crystal  case  functional  mean length of the O-Ru bonds to the surface [Å]  mean length of the C-Ru bonds to the surface [Å]  mean Bader charge of a molecule's largest adsorbed fragment [e]  change in the cell's dipole moment from the uninhibited surface (positive if its positive end points outward) [e Å]
pristine Ru(0001)  inhibitor layer of benzoic acid (bound by PhCOOH → C7H5O2* + ½ H2), 1.57 nm² supercell, coverage of 0.6 molecules/nm²  r²SCAN+rVV10  2.10  2.29  -1.15  0.37